GW (G0W0 from PBE) gives Al4PAs3 [Pmm2] (+1% biaxial strain in the (001) plane) a calculated direct gap E_g,dir of 1.931 eV.
WC gives HgPb2TeO6 [Fm-3m] (remark: doubtful: the gap is so narrow that the bands may be crossed or inverted) a calculated direct gap E_g,dir of 0.034 eV.